We ran HSE06 on a neutral vacancy on the Ti sublattice (11-fold site) in Ti5GeSi2 (space group Fmmm, No. 69) (32-atom supercell, elemental reference states) (remark: doubtful: it includes the strain energy of another functional's geometry) and found that its defect formation energy is 2.92 eV. We ran PBEsol on a neutral Tl vacancy in Li2TlI3 (space group P-4m2) (48-atom cell, from the pure elements) and found that its defect formation energy is 1.91 eV.